TASK predicts that trigonal Hf3Fe2In3 in P31m, No. 157 has a density of states within about 0.4 eV of the Fermi energy of 0.668 states/eV per atom.
HSE06 hybrid DFT gives tetragonal Zr4CoPt in I422, No. 97 a theoretical E_g of 0.0 eV.
PBEsol+D3 predicts that monoclinic Ga2AlAs3(1 0 0) in C2, No. 5 (thickness t = 12.0 Å) has a valence band maximum below the vacuum level of 5.0 eV.
rigid-ion Morse (force field) gives cubic Mg4SnGeO8 in F-43m, No. 216 a Hill shear modulus of 62.02 GPa, an E_Hill of 163.8 GPa, a frequency of the highest optical mode at Γ in the computed cell of 868.0 cm^-1, an energy relative to the composition-weighted average of Mg2GeO4 and Mg2SnO4 in their Fd-3m forms of 10.49 meV per atom, a Voigt-Reuss-Hill Poisson ratio ν_VRH of 0.321 and a polycrystalline P-wave velocity of 7.242 km s⁻¹.
GGA-PBEsol predicts that the V(B)^{×} defect (6-fold site) in hexagonal Ir2B3 in P63/mmc, No. 194 (supercell of 70 atoms, under iridium-rich conditions) has a formation energy E_f of -0.3 eV.
r2SCAN meta-GGA predicts that the In(Ag) defect in triclinic PtAgCu8Al2 in P1, No. 1 (1-in-4 replacement) has a lattice parameter a of 3.666 Å, a unit-cell edge length b of 3.763 Å, a lattice parameter c of 11.41 Å, an average distance from the impurity site to the 12 nearest atoms of 2.717 Å and a change in average atomic volume of 0.761 %.
MACE-MPA-0 (machine-learned potential) predicts that rhombohedral MgBiO3 in R-3, No. 148 (remark: without LO-TO splitting) has a highest phonon wavenumber at q = 0 (without LO–TO splitting) of 551 cm^-1.
SevenNet-0 (machine-learned potential) predicts that the (11-20) surface of CsCoF3 in P63/mmc (9.3 Å film) has an E_surf of 0.2 J m⁻².
r2SCAN meta-GGA gives tetragonal Ta3Nb4Mn in P4/mmm, No. 123 (remark: doubtful: the cells may be in different spin or electronic states, so their differences needn't come from the stated change) a density of states within about 0.2 eV of the Fermi energy of 1.044 states/eV per atom.
r2SCAN meta-GGA gives CsCa2O6I in R3 a crystallographic density D_x of 4.481 g/cm^3, a mean nearest-neighbour (NN) spacing of 2.061 Å, a lattice parameter a of 5.892 Å, a lattice parameter c of 16.12 Å and a mean interatomic distance between calcium and its 6 nearest neighbouring atoms of 2.423 Å.
r2SCAN meta-GGA gives hR24-WB3 in R-3m, No. 166 a lattice parameter a of 5.197 Å and a lattice parameter c of 9.377 Å.
r2SCAN meta-GGA predicts that tetragonal Sc4FeRuPd2 in P4/mmm, No. 123 has a mean atomic volume of 17 Å³ per atom.